short-circuited metal-insulator-metal stack (metal: Ir(111), insulator: wurtzite Al0.67Sc0.33N(0001)), 8 cation planes thick, ordered alloy with zigzag chains of the rarer cation, fcc Ir strained to fit the film, abrupt single-domain model, polarized from bottom to top, with one N moved from the film's outermost layer into the electrode at the bottom interface, one per 55 Å², neutral cell, planes counted from the interface that the polarization points away from; r2SCAN+rVV10 (remark: not checked against measurements); local band energy relative to EF in cation plane 7, with the defect minus without: -0.02 eV; local band energy relative to EF in cation plane 8, with the defect minus without: 0.00 eV